formula, symmetry, system, functional, remark, result
cyclo[CH2CH2CH2CH2CH2CH2] adsorbed on Si-terminated Mo3Si(110), -, -, detailed balance with unit sticking on rev-vdW-DF2, this method missed its lab check on binding energies, log10 of the desorption rate constant in s⁻¹ (200 °C) 10.3; log10 of the desorption rate constant in s⁻¹ (300 °C) 11.1; log10 of the desorption rate constant in s⁻¹ (400 °C) 11.7
hafnium atom replacing molybdenum next to a missing tellurium atom in a free-standing 2H-MoTe2 monolayer, -, -, DFT-HSE06, not checked against measurements, "formation energy when neutral (from hcp Hf, bcc Mo and solid Te) 1.55 eV"
gas-phase dissociative electron attachment e⁻ + MoCl3(OEt) → MoCl2(OEt)⁻ + Cl, -, -, ωB97M-V//ωB97X-D3(BJ), not checked against measurements, thermochemical threshold energy at 0 K 1.60 eV
amorphous phase of In-Ga-Zn-O with 1:3:2 cation stoichiometry, -, "In atom (bonded to 6 O; 3.90 Å from the defect) at an O vacancy holding one H (charge -1; as H on metal; the missing O was bonded to 1 In, 1 Ga and 2 Zn; nearest metals Ga at 1.5 Å, Zn at 1.9 Å, Zn at 2.6 Å, In at 2.7 Å and Ga at 3.6 Å)", DFT-r2SCAN, "not checked against measurements; a learned potential made the glass; it may ionize in a larger cell; metals trap two of the electrons, and in HSE06 such forms are almost never as stable as charge +1; without the cell's charged background, about 0.2 eV higher per unit of positive charge; with the core hole its sign may differ", initial-state In 1s binding-energy shift (relative to its element's mean in the defect-free film) 0.41 eV; initial-state In 1s binding-energy shift (relative to the same atom without the defect) -0.23 eV
SiH4 adsorbed on a bare amorphous Al2O3 slab, -, "coverage 0.90 per nm², reacted: split into SiH3 (on O) and H (on Al), 1 Si-H bond opened", ωB97M-V//r2SCAN+rVV10, "not checked against measurements; one small patch, and a learned potential made the glass; other products may be lower", reactive adsorption energy from the gas (negative if exothermic) -1.47 eV
amorphous In-Ga-Zn oxide (In:Ga:Zn = 2:1:3), -, "In atom (with a share of the trapped electrons; neighbours O at 2.19, 2.31, 2.38 and 2.46 Å; nearest metal Zn at 3.14 Å; 3.68 Å from the defect) at interstitial H (charge -1; as a hydroxyl; nearest metals In at 2.5 Å, Zn at 2.7 Å, In at 2.8 Å, In at 2.8 Å and In at 3.1 Å)", r2SCAN ΔSCF, "not checked against measurements; a learned potential made the glass; it may ionize in a larger cell; metals trap two of the electrons, and in HSE06 such forms are almost never as stable as charge +1; includes a lasting rearrangement of the glass; without the cell's charged background, about 0.2 eV higher per unit of positive charge", core-level In 3d binding-energy shift (relative to its element's mean in the defect-free film) -0.65 eV
asymmetric 48.2° grain boundary (5 -7 1)/(-1 -1 1) (Σ15) in fcc Cu, -, -, DFT-PBEsol, not checked against measurements, grain boundary energy 0.9 J/m²
"Si(100)-(2×1), with one F on each dimer atom", -, "etch step (*Si)2(*SiF)SiF + HF(g) → (*Si)2SiF2 + *SiHF (HF breaking the Si-Si dimer bond; biaxially strained by +2%), 1.23 nm² cell", transition-state theory on r2SCAN+rVV10, this method missed its lab check on barriers, "log10 of the rate of crossing the barrier in s⁻¹ (from the gas at 1 Torr, per free site, 25 °C) -15.3; log10 of the rate of crossing the barrier in s⁻¹ (from the gas at 1 Torr, per free site, 250 °C) -7.4; log10 of the rate of crossing the barrier in s⁻¹ (from the gas at 1 Torr, per free site, 600 °C) -3.0; log10 of the rate constant of crossing the barrier in s⁻¹ (from the adsorbed state, 25 °C) -11.2; log10 of the rate constant of crossing the barrier in s⁻¹ (from the adsorbed state, 250 °C) -1.1; log10 of the rate constant of crossing the barrier in s⁻¹ (from the adsorbed state, 600 °C) 4.3"
"O interstitial defect in amorphous InGaZnO4, cooling rate = 270 K/ps", -, "at a site where it rests at charge 0 as a peroxide ion, with O bonded to Zn at 2.02 Å, Ga at 2.06 Å, and O bonded to Ga at 1.98 Å, Zn at 2.03 Å", DD-PBE0, "a learned potential made the glass; not checked against measurements, and a related check on crystals missed; a single hole may be bound too weakly; one site in one model; includes a lasting rearrangement of the glass", effective correlation energy U -0.24 eV
GeF(OH)2⁻ formation by electron attachment to gas-phase GeF2(OH)2 with loss of a neutral fluorine atom, -, -, CCSD(T)//ωB97X-D3(BJ), not checked against measurements, thermochemical threshold energy at 0 K 2.65 eV
gas-phase reaction ScCl2 → ScCl + Cl, -, -, r2SCAN-D4//PBE0-D3(BJ), not checked against measurements; a ground state's spin is unsure, bond dissociation enthalpy at 298 K 502.8 kJ/mol
"silanol-terminated SiO2 (α-cristobalite, (101) face) with 4.9 single ≡Si–OH sites per nm²", -, "O atom (in C4H10AlO4; bonded to O and C; accepting an H bond from O) of the adsorbed product of the step O-AlMe(OiPr)* + O3 → O-Al(OiPr)(CH2-OOOH)* (earlier: AlMe2(OiPr) monomer binds at O-H and loses Me as CH4), adsorption density 0.61 nm⁻²", HSE06 ΔSCF on r2SCAN+rVV10 geometries, not checked against measurements; the product may have lower forms, core-level O 1s binding-energy shift (relative to O bonded to O in gaseous O3) -1.70 eV
gaseous MgCl(NMe2), -, name: chloro(dimethylamido)magnesium, ωB97X-D3(BJ), -, Hirshfeld charge on the Mg atom 0.72 e; Hirshfeld charge on the Cl atom -0.37 e; Hirshfeld charge on the dimethylamido ligand -0.35 e
the gas-phase dissociative electron attachment e⁻ + GeCl3(OAc) → GeCl2(OAc)⁻ + Cl, -, -, PBE0-D3(BJ)//ωB97X-D3(BJ), not checked against measurements, thermochemical threshold energy at 0 K 0.07 eV
WSi2 (tungsten silicide), I4/mmm, "substitutional Co on the Si site (CoSi), Δμi ≤ 0 and vacancy E_f ≥ 0 as the only bounds on the rich limits, no limits from other compounds", RPBE on r2SCAN geometries, not checked against measurements; may not be converged with the cell's size; the lone guest isn't fully relaxed, "solution energy (W-rich, Co from bulk Co) 1.25 eV; solution energy (Si-rich, Co from bulk Co) 1.71 eV"
"lithium- and phosphorus-codoped wurtzite AlN, with 4.17% and 4.17% of cation sites occupied, respectively", -, "zero stress, one Al44Li2P2N48 special quasirandom structure (SQS), single-domain", r2SCAN+rVV10, -, clamped-ion piezoelectric constant e33 -0.42 C/m²; internal-strain part of the piezoelectric constant e33 1.94 C/m²; clamped-ion elastic constant C33 473 GPa
BH3* + Cl* → BH2* + HCl* step on the (0001) surface of Ru, -, -, harmonic transition-state theory on optB88-vdW//rev-vdW-DF2, "the same calculation in rev-vdW-DF2 missed its lab check on barriers; no saddle, and the path may rise further", "log10 of the forward rate constant in s⁻¹ (200 °C, per site at unit coverages) -6.6; log10 of the forward rate constant in s⁻¹ (300 °C, per site at unit coverages) -2.8; log10 of the forward rate constant in s⁻¹ (400 °C, per site at unit coverages) 0.0; log10 of the backward rate constant in s⁻¹ (300 °C, per site at unit coverages) 12.8"
interstitial F at the coincidence interface of tetragonal MoSi2(110) with N-terminated TiN(111), -, "one solute per 0.71 nm² of interface, lattice-matched at 4:9 surface cells with a 0.1° twist, mismatch strain of 0.9% and 0.6% taken up by TiN", DFT-PBEsol, "the same calculation in r2SCAN missed its lab check; an idealized interface, with no sites tried inside the TiN; the fracture surfaces are metastable", Rice-Wang change in the work of separation per solute atom (negative if embrittling) (solute on the TiN fracture surface) -0.68 eV
bare Ag(111), -, "ordered monolayer of the carboxylic acid C19H38O2 (R-COOH → RCOO* + ½ H2, R = octadecyl), 3.97 molecules per nm², 2 per cell", r2SCAN+rVV10 on rev-vdW-DF2 geometries, not checked against measurements, "reaction energy per molecule (from the uncoated surface and the gas, negative if favourable) -1.94 eV; work function of the uncoated surface 4.53 eV"
interstitial H in amorphous In-Zn oxide (In:Zn = 2:1), -, "168-atom sample no. 3, Fermi level at the conduction band minimum, against ½H2", DFT-HSE06, a learned potential made the glass; not checked against measurements, "formation energy at the most stable site (charge +1) -1.93 eV; formation energy at the most stable site (charge -1, counting only the hydride at -1) 0.89 eV; formation energy at the most stable site (charge -1, as a hydroxyl beside two trapped electrons) -0.27 eV"
bare monoclinic HfO2(001), -, "Cl atom (in Cl3Ti; bonded to Ti) of reacted TiCl4 (split into Cl3Ti (on Hf and O) and Cl (on Hf)), coverage 0.95 per nm²", PBEsol ΔSCF on r2SCAN+rVV10 geometries, "its lab check passed, but had no case like this; the surface is metastable, as it has a lower form; other products may be lower", "core-level Cl 2p3/2 binding energy (from the vacuum level of the adsorbate-free surface, calibrated to one measured line) 204.40 eV"
Au_3 cluster on bare TaN(100) with a distorted cubic structure of the substrate, -, "lowest-energy structure found, unreacted with the surface", DFT-PBEsol, "the same calculation in r2SCAN+rVV10 missed its lab check; a soft, vacancy-free slab, unlike the real crystal", binding energy per atom against isolated adatoms (positive if bound) 0.23 eV; energy to detach one atom as an isolated adatom 0.38 eV; energy per atom relative to the bulk metal 0.43 eV; binding energy per atom against free atoms (positive if bound) 3.30 eV
amorphous phase of In-Ga-Zn-O with 1:3:6 cation stoichiometry, -, "O atom (bonded to 1 In, 1 Ga and 2 Zn; 3.43 Å from the defect) at interstitial H (charge -1; as a hydroxyl; nearest metals Zn at 2.4 Å, Zn at 2.4 Å, Zn at 2.6 Å, Zn at 2.7 Å and In at 2.7 Å)", DFT-r2SCAN, "such values missed their lab check; a learned potential made the glass; it may ionize in a larger cell; metals trap two of the electrons, and in HSE06 such forms are almost never as stable as charge +1", quadrupole coupling C_Q of ¹⁷O -2.04 MHz; field-gradient asymmetry η 0.67
"magnesium- and niobium-codoped wurtzite GaN, with 33.3% and 16.7% of cation sites occupied, respectively", -, "unstressed, disorder represented by a single Ga24Mg16Nb8N48 quasirandom cell", DFT-PBEsol, not checked against measurements, longitudinal sound speed along c at open circuit 6.57 km/s
bulk InAs (F-43m) in which Ge substitutes for 6.25% of the In (N_Ge = 1.1×10²¹ cm⁻³), -, "ordered neutral dopants, r2SCAN+rVV10 lattice parameters of the pristine host, spin-orbit coupling neglected", TASK on r2SCAN geometries, not checked against measurements, shift of the valence band edge on doping (aligned at the host's cores) -0.068 eV; spectral weight kept by the valence band edge 98 %; share of the valence band edge on Ge 0.7 %; shift of the conduction band edge on doping (aligned at the host's cores) -0.336 eV; spectral weight kept by the conduction band edge 89 %; share of the conduction band edge on Ge 7.5 %
bilayer of MoSSe (Se-Mo-S from the bottom) on MoSe2 in AbA AcA stacking, -, "bottom-up stacking notation, uppercase anions, strained into a commensurate 1×1 cell", optB86b-vdW, not checked against measurements; sensitive to the choice of valence shells, energy relative to AbA BaB stacking 72.00 meV per unit cell; interlayer spacing between the facing atomic planes 3.766 Å
B2 nickel monoaluminide, Pm-3m, substitutional W on the Ni site (WNi), RPBE, not checked against measurements, isotropic principal value of the elastic dipole (positive if it expands the crystal) 8.3 eV
aqueous oxidation of the Si-P bond of SiH2(OH)-PH2 (a cluster model of phosphorus-doped silicon) by peracetic acid, -, "extra explicit H2O: 3, etchant: 1 mol/L, reaction type: multistep oxidation", PBE0-D3(BJ)/SMD//B3LYP-D4, "this method missed its lab check; the change with temperature is unreliable; B3LYP-D4 and ωB97M-V disagree, so the saddle may be misplaced", "log10 of the Eyring rate per bond in s⁻¹ (80 °C, 1 mol/L of etchant) 0.5"
TiCl4* + AlI2* -> AlClI2* + TiCl3* on Al-terminated Al3Ti (110), -, -, optB88-vdW//rev-vdW-DF2, the same calculation in rev-vdW-DF2 missed its lab check; the saddle has no imaginary mode on a rigid slab; the program warned about an electronic state, activation barrier from the separately adsorbed reactants 0.45 eV
Mo(110) with half a monolayer of O adsorbed at three-fold hollows in a (2×1) pattern, -, "surface Mo atom (bonded to O and 9 Mo, and to N and F of the adsorbate; 1.0 Å below the adsorbate-free surface's top heavy atom) beside reacted NF3 (split into N (on Mo) and 3 × F (on Mo)), adsorption density 0.89 nm⁻²", r2SCAN ΔSCF on r2SCAN+rVV10 geometries, "its lab check passed, but had no case like this; other products may be lower", "core-level Mo 3d5/2 binding energy (from the Fermi level, calibrated to one measured line) 228.44 eV; core-level Mo 3d5/2 binding-energy shift (relative to the substrate's own line) 0.54 eV; initial-state part of the Mo 3d5/2 shift (relative to the substrate's own line) 0.64 eV; final-state (screening) part of the Mo 3d5/2 shift (relative to the substrate's own line) -0.10 eV"
gas-phase dissociative electron attachment e⁻ + Ir(MeCp)(C4H6) → Ir(C4H6)⁻ + MeCp, -, ligand: butadiene, ωB97M-V//ωB97X-D3(BJ), not checked against measurements, thermochemical threshold energy at 0 K 4.48 eV
TaC (tantalum(IV) carbide), Fm-3m, "vacancy-mediated migration of Co, replacing carbon, with a carbon-site vacancy as its partner", PBEsol on r2SCAN geometries, the same calculation in r2SCAN missed its lab check, activation energy of diffusion at a fixed vacancy concentration 2.52 eV